Calculated properties

We ran DFT (r2SCAN) on an isolated [110] wire in vacuum, 0.96 nm in diameter, of RuSi in Pm-3m (wire stoichiometry Ru12Si12, 24 atoms in the 1D unit cell, temperature 300 K, axial current flow) (remark: not checked against measurements) and found that its ballistic conductance is 6.99 G₀, its ballistic conductance per cross-sectional area is 0.750 ×10¹⁵ S/m², its ratio to the bulk's ballistic conductance per area is 1.74 and its ratio to the bulk's conductivity (at the same constant relaxation time) is 0.972.
We ran RPBE on rescaled r²SCAN geometries on a free-standing 0.99 nm diameter [010] nanowire of PdSi in Pnma (18 atoms per repeat, as Pd9Si9, 300 K, current along the wire) (remark: not checked against measurements) and found that its ballistic conductance is 4.64 G₀, its ballistic conductance per cross-sectional area is 0.455 ×10¹⁵ S/m², its ratio to the bulk's ballistic conductance per area is 0.937 and its ratio to the bulk's conductivity (at the same constant relaxation time) is 0.631.
When a free-standing 0.56 nm diameter [10-10] nanowire of Al3Ir in P63/mmc (12 atoms per repeat, as Al9Ir3, 300 K, current along the wire) is calculated with PBEsol + non-self-consistent spin-orbit coupling on rescaled r²SCAN geometries (remark: not checked against measurements; partly reconstructed from the ideal cut; gapped, so only thermal carriers conduct and the value is very unsure), the ballistic conductance is 0.387 G₀, the ballistic conductance per cross-sectional area is 0.121 ×10¹⁵ S/m², the ratio to the bulk's ballistic conductance per area is 0.464 and the ratio to the bulk's conductivity (at the same constant relaxation time) is 0.0964.
We ran RPBE on rescaled r²SCAN geometries on an isolated [0001] wire in vacuum, 0.82 nm in diameter, of Pd2Al3 in P-3m1 (wire stoichiometry Al10Pd7, 17 atoms in the 1D unit cell, temperature 300 K, axial current flow) (remark: not checked against measurements) and found that its ballistic conductance (Fermi level shifted by -0.2 eV) is 4.67 G₀, its ballistic conductance (Fermi level shifted by -0.1 eV) is 2.80 G₀, its ballistic conductance (Fermi level shifted by +0.1 eV) is 6.22 G₀ and its ballistic conductance (Fermi level shifted by +0.2 eV) is 5.45 G₀.
We ran RPBE on rescaled r²SCAN geometries on an isolated [110] wire in vacuum, 0.92 nm in diameter, of Nb3Al in Pm-3n (wire stoichiometry Al7Nb21, 28 atoms in the 1D unit cell, temperature 300 K, axial current flow) (remark: not checked against measurements; functionals differ widely on its moments) and found that its ballistic conductance is 1.11 G₀, its ballistic conductance per cross-sectional area is 0.127 ×10¹⁵ S/m², its ratio to the bulk's ballistic conductance per area is 0.128, its ratio to the bulk's conductivity (at the same constant relaxation time) is 0.0481 and its share of the ballistic conductance in the majority spin channel is 41 %.
We ran PBEsol on rescaled r²SCAN geometries on an isolated [10-10] wire in vacuum, 1.03 nm in diameter, of Pt2Al3 in P-3m1 (wire stoichiometry Al22Pt16, 38 atoms in the 1D unit cell, temperature 300 K, axial current flow) (remark: not checked against measurements) and found that its ballistic conductance is 4.67 G₀, its ballistic conductance per cross-sectional area is 0.437 ×10¹⁵ S/m², its ratio to the bulk's ballistic conductance per area is 0.899 and its ratio to the bulk's conductivity (at the same constant relaxation time) is 0.455.
We ran PBEsol on rescaled r²SCAN geometries on an isolated [100] wire in vacuum, 1.15 nm in diameter, of Al3Zr in I4/mmm (D0₂₃ structure, repeat unit Al18Zr6 (24 atoms), 300 K, transport along the nanowire axis) (remark: not checked against measurements; functionals differ widely on its moments) and found that its ballistic conductance is 4.23 G₀, its ballistic conductance per cross-sectional area is 0.319 ×10¹⁵ S/m², its ratio to the bulk's ballistic conductance per area is 0.723 and its ratio to the bulk's conductivity (at the same constant relaxation time) is 0.234.
We ran DFT (r2SCAN) on an isolated [100] wire in vacuum, 0.45 nm in diameter, of Ta2Si in I4/mcm (wire stoichiometry Ta4Si2, 6 atoms in the 1D unit cell, temperature 300 K, axial current flow) (remark: not checked against measurements) and found that its ballistic conductance is 2.83 G₀, its ballistic conductance per cross-sectional area is 1.41 ×10¹⁵ S/m², its ratio to the bulk's ballistic conductance per area is 3.42 and its ratio to the bulk's conductivity (at the same constant relaxation time) is 4.63.